Calculated properties

CdHgSe2 (space group P3m1, No. 156), (11-20) face, t_film = 8.8 Å by r2SCAN+D4 (remark: doubtful: it includes the strain energy of another functional's geometry) -> specific surface energy 0.30 J m⁻²
NiCuAl3 (space group P3m1, No. 156), (11-20) face, t_film = 8.1 Å by MACE-MPA-0 (machine-learned potential) -> specific surface energy 1.34 J m⁻²
NaNbO3 (space group R3c), (11-20) surface, 5.4 Å film by LDA -> specific surface energy 0.97 J m⁻²
InGaAlP3 (space group P3m1, No. 156), (11-20) face, t_film = 6.0 Å by WC (remark: doubtful: it includes the strain energy of another functional's geometry) -> specific surface energy 0.85 J m⁻²
ScInO3 (space group R3c, No. 161), (11-20) face, t_film = 8.1 Å by BLYP (remark: doubtful: it includes the strain energy of another functional's geometry) -> specific surface energy 1.15 J m⁻²
CsCl-type cesium iodide, (110) face, t_film = 6.6 Å by revPBE+D3 (remark: doubtful: it includes the strain energy of another functional's geometry) -> specific surface energy 0.25 J m⁻²
NiAs-type AlAs (space group P63/mmc), (11-20) surface, 5.6 Å film by PBEsol -> specific surface energy 0.94 J m⁻²
NiCu2 (space group Fm-3m), (111) surface, 15.9 Å film by SevenNet-l3i5 (machine-learned potential) -> specific surface energy 1.07 J m⁻²
matlockite-type BaFCl (space group P4/nmm), (100) surface, 11.1 Å film by PBE -> specific surface energy 0.40 J m⁻²
Pd (space group Fm-3m), (111) surface, 4.5 Å film by PBEsol (remark: doubtful: it includes the strain energy of another functional's geometry) -> specific surface energy 1.74 J m⁻² [experiment: Pd (fcc, Fm-3m): mean surface energy = 2.1 J/m²]
MnCu (space group R-3m, No. 166), (10-10) face, t_film = 3.5 Å by PBEsol (remark: doubtful) -> specific surface energy 2.69 J m⁻²
Ba3LaAs2 (space group Immm, No. 71), (100) face, t_film = 7.0 Å by PBEsol -> specific surface energy 0.51 J m⁻²